Q: What does r2SCAN+rVV10 give for a surface Ti atom (bonded to 5 N, and to N of the adsorbate; 0.1 Å below the adsorbate-free surface's top heavy atom; one of 2 alike) beside the adsorbed product of the step Hf(NEtMe)4 → Hf(NEtMe)3* + NEtMe* on bare TiN (100) substrate (at a coverage of 0.86/nm²) (remark: the product may have lower forms)?
A: The smallest bonded Ti–N distance is 2.02 angstrom, the d_max(Ti–N) is 2.25 angstrom and the titanium–nitrogen bond distance to the adsorbate is 2.53 angstrom.